When the reaction O-H* + MoO2Br2 → O-MoO2Br* + HBr on a-TiO2 with an OH site density of 4.1 sites/nm² (cell footprint 1.46 nm²) is calculated with r2SCAN+rVV10 (remark: not checked against measurements; one patch of a glass that a learned potential made), the ΔEr for forming the adsorbed products from the non-interacting reactants is -0.98 eV, the net reaction energy with reactants and products at infinite separation is -0.51 eV and the by-product desorption energy is 0.47 eV.